DFT results

When a (101)-oriented Mg4CdO5 surface in No. 12 is calculated with DFT (r2SCAN), the ionisation energy is 5.17 eV. When KSbS3 in P21 is calculated with DFT (r2SCAN), the volumetric mass density is 2.93 g/cc, the energy relative to competing phases is 56 meV atom⁻¹ and the cohesive energy (E_coh) is 3.09 eV per atom. When Ba4Zn2O in P4/nmm is calculated with DFT (r2SCAN), the K0 is 10 GPa. We ran DFT (r2SCAN) on In2(CN2)3 in No. 167 and found that its average volume per atom is 14.1 A^3/atom. We ran DFT-LDA on MAB phase Mo2AlB2 in No. 65 and found that its volumetric mass density is 7.44 g/cc, its energy relative to competing phases is 20 meV atom⁻¹ and its density of states at the Fermi level is 0.38 per eV per atom. When Cs2PtTe2S in No. 12 is calculated with r2SCAN+rVV10, the average volume per atom is 37.5 A^3/atom. We ran DFT (r2SCAN) on MgAl4As4S in No. 160 and found that its average volume per atom is 22.9 A^3/atom. When CaLa7Bi7TeO32 in No. 3 is calculated with DFT (r2SCAN), the K0 is 116 GPa. We ran DFT (r2SCAN) on a (310)-oriented Ni3InN surface in No. 221 (no spin) and found that its specific surface energy is 1.41 J/m^2. We ran DFT (r2SCAN) on Eu2NiN in No. 63 and found that its shear modulus G is 36 GPa and its tensile modulus is 90 GPa. When YPtNbO6 in No. 163 is calculated with DFT (r2SCAN), the enthalpy of formation is -2.42 eV per atom. When Ca3CdO4 in P4/mmm is calculated with r2SCAN+rVV10, the shear modulus G is 77 GPa and the tensile modulus is 192 GPa. We ran r2SCAN+D4 on AsSeS in No. 5 and found that its volumetric mass density is 4.02 g/cc and its energy relative to competing phases is 23 meV atom⁻¹. We ran DD-RSH-CAM on P2O3 in No. 4 and found that its calculated band-gap energy is 2.68 eV. We ran DFT (r2SCAN) on Mn3Fe2Ge2Si in No. 72 and found that its largest atom-resolved magnetic moment is 3.11 Bohr magnetons, its spontaneous magnetization is 1.47 T, its abs(P(EF)) is 52 % and its energetic preference for ferromagnetism over the lowest-lying alternative ordering is 39 meV per magnetic atom. We ran DFT (r2SCAN) on a (001)-oriented Cu2Al surface in No. 63 and found that its work function Φ is 4.79 eV. We ran DFT (r2SCAN) on NaGdGe38Se8S32 in P-1 and found that its volumetric mass density is 4.37 g/cc, its energy relative to competing phases is 139 meV atom⁻¹ and its cohesive energy (E_coh) is 3.58 eV per atom. When the (0001) surface of HfV7S14 in P-3 is calculated with PET-MAD, on structures that it relaxed and DFT didn't (remark: on the Hf side of (0001), C next to Hf, H to S), the dissociative adsorption barrier of gas-phase CH4 (MLIP, on MLIP-relaxed structures) is 0.92 eV, the CH4 dissociation barrier from the adsorbed state, with energies and relaxed structures from a machine-learned interatomic potential is 1.57 eV, the ETS for CH4 dissociation (relaxed and evaluated with an ML potential) is 0.92 eV and the E_ads(dissociated CH4, adjacent fragments, MLIP//MLIP) is 0.07 eV. We ran DFT (r2SCAN) on ScRhO3 in No. 148 and found that its volumetric mass density is 5.84 g/cc and its cohesive energy (E_coh) is 5.91 eV per atom. We ran r2SCAN+rVV10 on Cs2RbPd3In5 in No. 164 and found that its magnetization M is 0.00 μ_B/atom. We ran DFT (r2SCAN) on Zn2SnSiN4 in No. 31 and found that its K0 is 181 GPa. When RbGa3O5 in No. 57 is calculated with DFT (r2SCAN), the enthalpy of formation is -2.05 eV per atom. We ran r2SCAN+rVV10 on the (10-2) surface of Rb4AsCl3 in P21 and found that its specific surface energy is 0.22 J/m^2. When K7Ga9S16 in P-1 is calculated with r2SCAN+rVV10, the K0 is 33 GPa.